Calculated properties

a (10-10)-oriented NiPd<sub>2</sub>Sb<sub>6</sub> surface in P-31m, No. 162 (11.4 Å film) was studied in r²SCAN+rVV10 (remark: doubtful: it includes the strain energy of another functional's geometry), where its E<sub>surf</sub> equals 0.92 J/m^2.
Within rVV10, a two-dimensional structure of S<sub>2</sub>Se<sub>4</sub>Sn<sub>2</sub>V in Cm, No. 8 (1 layer) is found to have an electronic DOS in a window of about ±0.2 eV centered on the Fermi energy of 0.404 states/eV per atom, a spin polarisation near the Fermi level of 50.34 % and a maximum site-projected spin moment of 0.806 μ_B.
TiAl4 in I4/m was studied in r2SCAN (remark: doubtful: it includes the strain energy of another functional's geometry), where its formation energy per atom equals -0.24 eV per atom.
Within MACE-MPA-0+D3(BJ) (machine-learned potential), Cl<sub>4</sub>NaOTa in C2/m, No. 12 is found to have a mean atomic volume of 22.6 Å^3/atom.
HgSeTe<sub>4</sub>Zn<sub>4</sub> in Cm, No. 8 was studied in r2SCAN, where its formation energy per atom equals -0.52 eV per atom.
Within optPBE-vdW, a (010)-oriented HfMn<sub>6</sub>Ta<sub>5</sub> surface in Cmmm, No. 65 (19.4 Å film) is found to have an electronic DOS in a window of about ±0.2 eV centered on the Fermi energy of 0.597 states/eV per atom, a spin polarisation near the Fermi level of -8.12 % and a maximum site-projected spin moment of 1.341 μ_B.
Within PBEsol, a neutral vacant Ti site (Va<sub>Ti</sub>) in Cu<sub>4</sub>Si<sub>2</sub>Ti<sub>3</sub> in P-62m, No. 189 (27-atom cell) is found to have an electronic DOS in a window of about ±0.4 eV centered on the Fermi energy of 0.578 states/eV per atom.
Within r2SCAN, a sheet of Bi2Sb4Se4Te5 in Cm (1 layer) (remark: doubtful) is found to have a CBM depth below vacuum of 4.47 eV.
Sb at the S position (Sb<sub>S</sub>) (site 3 of 3) in HfS<sub>3</sub> (hafnium trisulphide) in P2<sub>1</sub>/m, No. 11 (1 in 24) was studied in rVV10 (remark: doubtful: the moment doesn't fit the electron count, so bands are partly filled on this k-mesh), where its net μ<sub>spin</sub> per cell equals 0.556 μ_B and its maximum site-projected spin moment equals 0.153 μ_B.
Within HSEsol, a (110)-oriented CN<sub>3</sub>Zr<sub>4</sub> surface in P4/mmm, No. 123 (6.9 Å film) is found to have a calculated E<sub>g</sub> of 0.00 eV.
Within r²SCAN+rVV10, a (100)-oriented AgLiMoO<sub>4</sub> surface in I-4, No. 82 (7.6 Å film) is found to have a CBM depth below vacuum of 3.87 eV.
A neutral vacant Hf site (Va<sub>Hf</sub>) in GaHfS in P4/nmm, No. 129 (24-atom cell, from the pure elements) was studied in PET-MAD-S 1.6 (machine-learned potential), where its formation energy equals 3.94 eV.
Within r²SCAN-L, a neutral Te vacancy (site 4 of 8) in Ge2BiSb3Te8 in Cm (42-atom cell, from the pure elements) (remark: doubtful: it includes the strain energy of another functional's geometry) is found to have a formation energy of 1.41 eV.
a (001)-oriented F<sub>3</sub>Sn surface in Fm-3m, No. 225 (13.0 Å film) was studied in r2SCAN, where its VBM depth below vacuum equals 7.60 eV.
A neutral vacant In site (Va<sub>In</sub>) in In<sub>3</sub>Ir<sub>2</sub>Sc<sub>3</sub> in P-62m, No. 189 (24-atom cell, from the pure elements) was studied in MS-PBEl (remark: doubtful: it includes the strain energy of another functional's geometry), where its formation energy equals 1.92 eV.
Within PBEsol, VPO<sub>5</sub> (oxovanadium(V) phosphate) in P4/nmm, No. 129 is found to have a Voigt–Reuss–Hill shear modulus of 36.18 GPa, an aggregate Young's modulus Y (VRH) of 89.31 GPa, a C<sub>11</sub> of 231.9 GPa, a C<sub>12</sub> of 83.51 GPa, a C<sub>13</sub> of 22.68 GPa and a C<sub>33</sub> of 28.91 GPa.
Within r2SCAN, Ba<sub>2</sub>Cr<sub>2</sub>Cu<sub>2</sub>S<sub>5</sub>Te in Pm, No. 6 is found to have a mean atomic volume of 22.2 Å^3/atom.
MgSSe<sub>2</sub>Te<sub>3</sub>Zn<sub>5</sub> in Pm, No. 6 was studied in r2SCAN, where its directionally averaged hole effective mass (harmonic mean) equals 0.295 m_e and its mixing energy relative to MgZn<sub>5</sub>SSe<sub>5</sub> and MgZn<sub>5</sub>STe<sub>5</sub> in the Pm structure equals 20.56 meV per atom.
AsHgS<sub>3</sub>Tl in Cmce, No. 64 was studied in r²SCAN+rVV10, where its calculated largest energy gap near the Fermi level equals 1.576 eV and its calculated ε(lowest unoccupied) − ε(highest occupied) equals 1.576 eV.
a (11-20)-oriented CuGePS surface in R3m, No. 160 (3.7 Å film) was studied in r2SCAN, where its mean nearest-neighbour distance equals 2.208 Å, its film thickness (nucleus to nucleus) equals 2.386 Å and its smallest interatomic separation equals 2.189 Å.
Fe<sub>4</sub>Pd<sub>5</sub> in I4/mmm, No. 139 was studied in PBEsol, where its magnetic moment equals 1.46 μB/atom.
Within r²SCAN+SOC, the (111) surface of RhIn2 in Fm-3m (3.6 Å film) is found to have an E<sub>surf</sub> of 0.92 J/m^2.
Within PBEsol, a (110)-oriented surface of NpCl<sub>4</sub> (neptunium(IV) chloride) in I4<sub>1</sub>/amd, No. 141 (17.4 Å film) (remark: doubtful) is found to have a work function of 6.32 eV.
P at the Sb position (P<sub>Sb</sub>) in GeSbV<sub>6</sub> in Pm-3, No. 200 (1 in 4) was studied in PBEsol+DMFT, where its max. long-lived d moment (PM state) equals 0.281 μ_B and its maximum equal-time d-shell moment equals 1.899 μ_B.
Within HSE06, a (110)-oriented In<sub>4</sub>La<sub>5</sub>Sr surface in P4/mmm, No. 123 (11.0 Å film) is found to have a work function of 3.01 eV.
a (110)-oriented FePt<sub>5</sub>Zn<sub>4</sub> surface in P4/mmm, No. 123 (7.9 Å film) was studied in HISS (remark: doubtful: it includes the strain energy of another functional's geometry), where its E<sub>surf</sub> equals 1.85 J/m^2.
A (10-10) slab of Bi<sub>2</sub>PTi<sub>6</sub> (about 12 Å thick (on the ordered crystal's own axes), with Zr for the outermost Ti) was studied in r2SCAN (remark: doubtful: the average over energy may be far from the value at the Fermi level itself, and can even change the other way), where its electronic DOS in a window of about ±0.2 eV centered on the Fermi energy equals 0.727 states/eV per atom.
AlCCe<sub>3</sub> in R-3m, No. 166 was studied in r2SCAN, where its electronic DOS in a window of about ±0.4 eV centered on the Fermi energy equals 1.180 states/eV per atom, its spin polarisation near the Fermi level equals 42.20 % and its maximum site-projected spin moment equals 0.672 μ_B.
Within optPBE-vdW, a sheet of Zr2TaSe5Te in Cm (2 layers) is found to have a calculated E<sub>g</sub> of 0.00 eV.
Within r2SCAN, a neutral Sc vacancy (site 3 of 4) in Y3Sc4InN8 in R3m (48-atom cell) (remark: doubtful: the moment doesn't fit the electron count, so bands are partly filled on this k-mesh) is found to have a net μ<sub>spin</sub> per cell of 2.125 μ_B and a maximum site-projected spin moment of 0.373 μ_B.
Within AM05, a neutral vacant In site (Va<sub>In</sub>) (site 4 of 4) in CaIn<sub>9</sub>La<sub>2</sub> in P4/mmm, No. 123 (24-atom cell) is found to have an electronic DOS in a window of about ±0.4 eV centered on the Fermi energy of 0.553 states/eV per atom.
Te at the S position (Te<sub>S</sub>) (site 2 of 2) in ordered CdS<sub>0.5</sub>Se<sub>0.5</sub> in Pmm2, No. 25 (1 in 6) was studied in PBEsol, where its calculated largest energy gap near the Fermi level equals 0.585 eV and its calculated ε(lowest unoccupied) − ε(highest occupied) equals 0.585 eV.